Calculated properties

Calculations on phenacite-type germanium nitride with r²SCAN yield a calculated bandgap energy of 2.67 eV. As measured, Fe (Im-3m) has a saturation moment per atom of 2.22 μB (bulk). Calculations on Fe (iron) (space group Fm-3m, cubic) with GGA-PBEsol (remark: doubtful) yield a net spin moment of 0.42 μB/atom. Calculations on ZnCdO2 (space group P3m1, trigonal) (at 20 GPa) with GGA-PBEsol yield a lattice parameter a of 3.162 Å, a crystal density of 7.179 g/cm³, a mean nearest-neighbor separation of 1.957 Å, a shortest Zn–neighbor distance in the first coordination shell of 1.856 Å, a longest Zn bond length in the first coordination shell of 1.929 Å and a volume strain ε_V of -12.57 %. With SevenNet-l3i5+D3(BJ) (machine-learned potential), we obtain for GaCu2ScO4 (space group P-3m1, trigonal) an elastic tensor component C44 of 21.63 GPa. Calculations on Ba2SbVO6 (space group P4/mmm) with PET-OMat-S (machine-learned potential) yield an average volume per atom of 14.1 Å3/atom. With LAK, we obtain for Rb2CsScF6 (space group I4/m) (-1.2% biaxial strain in the (110) plane) a CBM effective mass of 0.51 m_0. With GGA-PBE, we obtain for PbCdMg2 (space group Pmm2, orthorhombic) a longest Cd bond length in the first coordination shell of 3.447 Å. With GGA-PBE, we obtain for AsAlO3 (space group R3m, rhombohedral) (at 3 GPa) a volume strain ε_V of -2.837 %. Calculations on MgCoO2 (space group Pmn21) with HSE (remark: not the ground state) yield a largest atomic spin magnetic moment of 2.479 μ_B. With DFT-LDA, we obtain for MgSbF5 (space group P21/c, monoclinic) (-0.8% biaxial strain in the (010) plane) an average volume per atom of 12.9 Å3/atom. Measurements on unstrained PbSe (halite, Fm-3m) find a hole mass of 0.34 m_e. With GGA-PBE, we obtain for rock salt lead selenide (space group Fm-3m, cubic) (+2% biaxial strain in the (111) plane, other dimensions held) a hole effective mass (harmonic mean over directions) of 0.152 m_0, a strain energy E_s of 7.418 meV atom⁻¹ and a half-trace of the in-plane stress tensor (compression negative) of 1.925 GPa. Calculations on Rb3NaH4 (space group C2, monoclinic) with GGA-PBEsol (remark: doubtful: it includes the strain energy of another functional's geometry) yield a ΔE relative to the Pmmm configuration of -6.913 meV atom⁻¹. Calculations on ScGaY2N4 (space group P3m1, trigonal) (at 3 GPa) with GGA-PBE yield a hole effective mass (harmonic mean over directions) of 0.878 m_0. With revPBE, we obtain for AgCoCa2 (space group P4/mmm, tetragonal) (+2% biaxial strain in the (001) plane, other dimensions held) a net spin moment of 0.24 μB/atom. In experiments on CdTe (F-43m), the band gap is 1.5 eV (zinc blende). Calculations on CdTe (cadmium telluride) with GW (G0W0@PBE) yield a calculated minimum vertical band gap of 1.429 eV. Calculations on BiInPdNi3 (space group P3m1, trigonal) with GGA-PBEsol yield an enthalpy of formation of -0.07 eV atom⁻¹.